Calculated properties

## LuAgV<sub>4</sub>O<sub>12</sub> [P-1]
GGA-PBE results
remark: doubtful: it includes the strain energy of another functional's geometry
formation energy from the elements: -2.39 eV per atom

## Ba<sub>3</sub>HfTi<sub>2</sub>O<sub>9</sub> [P4/mmm]
r²SCAN results
volume per atom: 13.4 Å3/atom

## In<sub>3</sub>P<sub>2</sub>As [Imm2]
DFT-LDA results
calculated band gap E<sub>g</sub>: 0.24 eV

## CdGePSb [R3m]
PET-OMAD-S (machine-learned potential) results
frequency of the lowest Γ-point optical mode (negative values denote imaginary frequencies): 46.65 cm-1

## Fe2CoPtNi4 [Pmm2]
GGA-PBEsol results
formation energy from the elements: -0.10 eV per atom

## TaNbW<sub>2</sub>C<sub>2</sub>N<sub>2</sub> [Pmm2], ε<sub>biax</sub> = +3% in the (001) plane
MACE-MPA-0 (machine-learned potential) results
volume per atom: 10.9 Å3/atom

## Hf<sub>3</sub>ScTi<sub>4</sub>Si<sub>8</sub> [Pm], ε<sub>biax</sub> = +2.4% in the (001) plane
r²SCAN results
density of states N(E) averaged over approximately E<sub>F</sub> ± 0.4 eV: 0.390 states/eV per atom

## Pb<sub>3</sub>CdS<sub>4</sub> [Pmmm]
GGA-PBE results
remark: without LO-TO splitting
maximum zone-center phonon frequency (no LO-TO splitting): 241 cm-1

## K2GeF6 [P-3m1], +1.5% uniaxial strain along [0001]
GGA-PBEsol results
electron effective mass m*: 0.67 mₑ

## CoZnO<sub>3</sub> [R-3], under uniaxial strain of -1% in the [0001] direction
GGA-PBEsol results
lattice constant a: 4.898 Å
c: 13.38 Å
density: 6.177 g/cm3
⟨d<sub>NN</sub>⟩: 1.877 Å
shortest O–neighbor distance in the first coordination shell: 1.855 Å
longest O–neighbour distance in the first coordination sphere: 1.964 Å

## HfMoS<sub>3</sub>Te [P3m1], +2% (0001) biaxial strain, out-of-plane dimension fixed
rev-vdW-DF2 results
density of states N(E) averaged over approximately E<sub>F</sub> ± 0.2 eV: 0.278 states/eV per atom
total energy per atom referenced to zero strain: 10.58 meV per atom
average in-plane stress (σ<sub>xx</sub> + σ<sub>yy</sub>)/2 (tensile > 0): 3.908 GPa

## RuCoSi<sub>4</sub> [P4/mmm]
MACE-MPA-0 (machine-learned potential) results
formation energy from the elements: -0.38 eV per atom

## In2PAs [P-4m2], -2% uniaxial strain along [001]
DFT-LDA results
volume per atom: 26.1 Å3/atom

## cuprite (cuprous oxide), ε<sub>biax</sub> = +2.4% in the (001) plane
GGA-PBEsol results
remark: doubtful
strain along the (001) plane normal: -4.203 %

## Ba<sub>2</sub>ZrTiO<sub>6</sub> [P4mm]
SevenNet-0 (machine-learned potential) results
bulk modulus: 132 GPa

## WO3 [Pm-3m], +1% biaxial strain in the (110) plane
GGA-PBE results
frequency of the lowest Γ-point optical mode (negative values denote imaginary frequencies): -333.6 cm-1

## Ni<sub>2</sub>Pd<sub>2</sub>Si<sub>3</sub>Ge [Pm]
PET-OMat-S (machine-learned potential) results
modulus of rigidity (Hill average): 51.80 GPa
Hill-averaged Young's modulus: 138.5 GPa
ν<sub>H</sub>: 0.337
speed of sound (longitudinal, polycrystalline): 5.413 km/s
transverse acoustic velocity v<sub>T</sub> in polycrystalline form: 2.683 km/s
Debye temperature Θ<sub>D</sub> from the average sound velocity: 371.5 K

## MoTiTe<sub>4</sub> [P4/mmm], +1.5% (001) biaxial strain, out-of-plane dimension fixed
WC results
net magnetic moment μ: 0.42 μB/atom

## AgScO2 [I41/amd]
GGA-PBEsol results
remark: without LO-TO splitting
maximum zone-center phonon frequency (no LO-TO splitting): 457 cm-1

## ordered Sn<sub>0.5</sub>Si<sub>0.5</sub>O<sub>2</sub> [C2]
MACE-MPA-0 (machine-learned potential) results
volume per atom: 18.8 Å3/atom

## MnCoAlSi [F-43m], under uniaxial strain of +1.5% in the [111] direction
GGA-PBE results
lattice constant a: 5.652 Å
density: 6.217 g/cm3
⟨d<sub>NN</sub>⟩: 2.435 Å
shortest Al–neighbor distance in the first coordination shell: 2.439 Å
longest Al–neighbour distance in the first coordination sphere: 2.471 Å
average transverse strain: -0.385 %

## yttrium nitride (YN) [P6<sub>3</sub>/mmc], starting from the P63/mmc structure
PET-MAD-S 1.6 (machine-learned potential) results
bulk modulus: 124 GPa

## NaCuGa<sub>2</sub>O<sub>4</sub> [P-6m2]
GGA-PBEsol results
remark: doubtful
density of states N(E) averaged over approximately E<sub>F</sub> ± 0.2 eV: 0.103 states/eV per atom

## BaPbZr2O6 [Pmm2], +0.8% uniaxial strain along [001]
MACE-MPA-0 (machine-learned potential) results
volume per atom: 15.4 Å3/atom